Calculated properties

Task: estimate the transition-state theory on optB88-vdW//r2SCAN+rVV10 result for the reaction Hf(NMe2)4 → Hf(NMe2)3* + NMe2* (Hf(NMe2)4 = tetrakis(dimethylamido)hafnium) at a full inhibitor layer of (dimethylamino)trimethylsilane (bound by SiMe3(NMe2) → SiC5H14N* + ½ H2; 2.2 per nm²) on clean (101̄0) surface of ruthenium (at a gas pressure of 10 Pa, in a 0.92 nm² simulation cell) (remark: not checked against measurements; an unconfirmed saddle; crowded by its periodic images; its electronic state is in doubt; r2SCAN+rVV10's magnetism here may be an artefact; the inhibitors move aside, over an unknown barrier; with estimated vibrations).
Answer: log10[k(250 °C)/s⁻¹] for the adsorbed precursor state reacting -14.1

Task: estimate the transition-state theory on rev-vdW-DF2//r2SCAN+rVV10 result for the reaction [C6H6N]H* + Ru(EtCp)2 → [C6H6N]Ru(EtCp)* + EtCpH (Ru(EtCp)2 = bis(ethylcyclopentadienyl)ruthenium) at a full inhibitor layer of aniline (bound by aniline → aniline*; 3.3 per nm²), less one molecule per cell, on amorphous HfO₂ slab terminated by 6.7 F per nm² (at a gas pressure of 10 Pa, in a 1.19 nm² simulation cell) (remark: not checked against measurements; an unconfirmed saddle; one patch of a glass that a learned potential made; other bonds change too; the slab has a lower form; with estimated vibrations).
Answer: Arrhenius activation energy for reaction from the adsorbed state (250 °C) 2.95 eV, log10[k(250 °C)/s⁻¹] for the adsorbed precursor state reacting -15.1, log10(k_rev/s⁻¹) at 250 °C 4.8 and base-10 logarithm of the reactive sticking coefficient, 250 °C -25.1

Q: What does r2SCAN+rVV10 give for the reaction MoO2Br2 → MoO2Br* + Br* on bare cubic TaN(100), distorted (1.54 nm² cell) (remark: this method missed its lab check on barriers; a structure isn't fully relaxed; other bonds change too; the ideal slab's distortion is peculiar to this cell)?
A: The activation barrier from the adsorbed state is 0.57 eV and the apparent barrier (transition state vs. separated reactants) is -6.18 eV.

Q: What does r2SCAN+rVV10 give for H2 adsorbed on hydroxylated monoclinic ZrO2(-111), with 4.5 bridging OH per nm², carrying the product of O-H* + Ru(dmpd)2 → O-Ru(dmpd)* + Hdmpd (1.33 nm² of surface per supercell) (remark: includes a rearrangement of the surface; the precursor's own reaction is doubtful)?
A: The μ_cell(after adsorption) − μ_cell(before adsorption), positive for the positive end outward is 0.23 e Å, the zero-point vibrational energy correction to E_ads is 0.18 eV and the harmonic adsorption entropy at 250 °C and 1 bar is -130 J/(mol K).

Q: What does transition-state theory on optB88-vdW//r2SCAN+rVV10 give for MoF6 adsorbed on a full inhibitor layer of aniline (bound by aniline → C6H6N* + ½ H2; 2.6 per nm²) on clean (110) surface of molybdenum (1.54 nm² of surface per supercell) (remark: not checked against measurements; each molecule is taken to wait as the bound ion; the adsorbed precursor is ionized, so this holds only at about one per cell; with estimated vibrations)?
A: The Arrhenius desorption activation energy of the intact molecule at 400 °C is 1.80 eV, the log10 of the molecular desorption rate constant in s⁻¹ at 250 °C is -2.1, the log10 of the molecular desorption rate constant in s⁻¹ at 400 °C is 1.8 and the log10 of the molecular desorption rate constant in s⁻¹ at 550 °C is 4.3.

Q: What does transition-state theory on optB88-vdW//r2SCAN+rVV10 give for bis(ethylcyclopentadienyl)ruthenium adsorbed on a full inhibitor layer of (dimethylamino)trimethylsilane (bound by SiMe3(NMe2) → SiC3H9* + C2H6N*; 1.2 per nm²) on (2×1)-O/W(110) with 1/2 ML of O at 3-fold sites (at a gas pressure of 10 Pa, in a 1.70 nm² simulation cell) (remark: not checked against measurements; with estimated vibrations)?
A: The base-10 logarithm of the equilibrium fractional coverage of the intact adsorbate at 250 °C, without reactions is -2.6.

Q: What does transition-state theory on rev-vdW-DF2//r2SCAN+rVV10 (no better than guessing on published processes) give for the initial uptake of (2,4-dimethylpentadienyl)(ethylcyclopentadienyl)ruthenium with no inhibitor on bare cubic TaN(100), distorted versus amorphous SiO2 with 4.1 OH per nm² (precursor partial pressure 10 Pa) (remark: this method missed its lab check on sticking probabilities; first steps on ideal surfaces, not a film's selectivity; one patch of a glass that a learned potential made; the slab has a lower form; this approach missed its lab check on selectivity; uptake on SiO2 is rough; uptake on TaN(100) may be too high)?
A: The log10 of the uptake rate ratio, TaN(100) versus SiO₂, 250 °C is 8.1 and the log10 of the uptake rate ratio, TaN(100) versus SiO₂, 350 °C is 6.6.

Q: What does transition-state theory on rev-vdW-DF2//r2SCAN+rVV10 give for the reaction [C4H9O3P]H* + Ru(EtCp)(dmpd) → [C4H9O3P]Ru(EtCp)* + Hdmpd (Ru(EtCp)(dmpd) = (2,4-dimethylpentadienyl)(ethylcyclopentadienyl)ruthenium) at a full inhibitor layer of butylphosphonic acid (bound by BuPO3H2 + OH* → PC4H10O3* + H2O; 3.4 per nm²) on amorphous SiO2 with 4.1 OH per nm² (1.45 nm² cell, gas at 10 Pa) (remark: not checked against measurements; one patch of a glass that a learned potential made; the separated products may be too high; the slab has a lower form; with estimated vibrations)?
A: The base-10 logarithm of the product desorption rate constant in s⁻¹ at 250 °C is 5.1.

Task: estimate the rev-vdW-DF2//r2SCAN+rVV10 result for the reaction Mo(cht)(CO)3 → Mo(cht)(CO)2* + CO* (Mo(cht)(CO)3 = tricarbonyl(cycloheptatriene)molybdenum) at a full inhibitor layer of acetylacetone (enol) (bound by Hacac → C5H7O2* + ½ H2; 3.4 per nm²) on bare TiN(100) (1.78 nm² cell) (remark: not checked against measurements; from a constrained structure, not a true saddle; its electronic state is in doubt).
Answer: activation barrier from the adsorbed state 4.59 eV

Q: What does optB88-vdW//r2SCAN+rVV10 give for the reaction HfCl4 → HfCl3* + Cl* at a full inhibitor layer of phenylphosphonic acid (bound by PhPO3H2 → PC6H6O3* + ½ H2; 4.7 per nm²) on clean (111) surface of copper (1.48 nm² of surface per supercell) (remark: not checked against measurements; the inhibitors move aside, over an unknown barrier; the top may be a constrained point on the way into the layer)?
A: The apparent barrier (transition state vs. separated reactants) is 3.06 eV and the transition-state energy difference between the inhibited and uninhibited surfaces (inhibited − uninhibited, each at its best site) is 3.77 eV.

Task: estimate the transition-state theory on optB88-vdW//r2SCAN+rVV10 result for H2O adsorbed on a full inhibitor layer of butylphosphonic acid (bound by BuPO3H2 + OH* → PC4H10O3* + H2O; 1.4 per nm²) on OH-terminated a-WO₃ (4.1 OH/nm²) as a model for tungsten native oxide (1.46 nm² of surface per supercell) (remark: r2SCAN+rVV10 missed its lab check on layers' densities and losses; one patch of a glass that a learned potential made).
Answer: Arrhenius desorption activation energy of the intact molecule at 250 °C 0.55 eV, log10 of the molecular desorption rate constant in s⁻¹ at 150 °C 9.9, log10 of the molecular desorption rate constant in s⁻¹ at 250 °C 11.1, log10 of the molecular desorption rate constant in s⁻¹ at 350 °C 12.0 and log10 of the molecular desorption rate constant in s⁻¹ at 450 °C 12.6

Task: estimate the rev-vdW-DF2//r2SCAN+rVV10 result for bis(ethylcyclopentadienyl)ruthenium adsorbed on a full inhibitor layer of butanethiol (bound by BuSH + OH* → C4H9S* + H2O; 3.8 per nm²), less one molecule per cell, on model ruthenium native oxide, disordered RuO₂ on Ru(0001), OH density 3.8 per nm² (1.57 nm² of surface per supercell) (remark: not checked against measurements; its electronic state is in doubt; one patch of a glass that a learned potential made; the reference layer relaxed to a lower form).
Answer: adsorption energy of the intact molecule, negative when bound -0.82 eV

Task: estimate the HSE06-D3(BJ)//r2SCAN+rVV10 result for the reaction Ru(dmpd)* + H2 → RuH* + Hdmpd on β-Si3N4(0001) with 6.0 OH and 6.0 NH per nm², carrying the product of O-H* + Ru(dmpd)2 → O-Ru(dmpd)* + Hdmpd (1.50 nm² of surface per supercell) (remark: not checked against measurements; a spin crossing wasn't calculated; the precursor's own reaction is doubtful; the saddle may be that of another motion; the slab has a lower form).
Answer: activation barrier from the adsorbed state 0.46 eV and apparent barrier (transition state vs. separated reactants) 0.18 eV

Task: estimate the transition-state theory on rev-vdW-DF2//r2SCAN+rVV10 result for the reaction C4H7O* + H2 → butanal + H* at a full inhibitor layer of butanal (bound by butanal → C4H7O* + ½ H2; 5.4 per nm²) on bare Pt(111) (1.67 nm² cell, gas at 10 Pa) (remark: r2SCAN+rVV10 missed its lab check on layers' densities and losses; a barrierless path may exist; a higher saddle may lie on the way; an unconfirmed saddle).
Answer: base-10 logarithm of the reactive sticking coefficient, 250 °C -8.7

Q: What does HSE06-D3(BJ)//r2SCAN+rVV10 give for tricarbonyl(trimethylenemethane)ruthenium adsorbed on a full inhibitor layer of aniline (bound by aniline + OH* → C6H6N* + H2O; 3.3 per nm²), less one molecule per cell, on OH-terminated hexagonal La₂O₃(0001) at a coverage of 10.0 OH nm⁻² (1.20 nm² of surface per supercell) (remark: not checked against measurements; the slab has a lower form; the surface has many forms, and lower ones may exist)?
A: The adsorption energy of the intact molecule, negative when bound is -0.88 eV.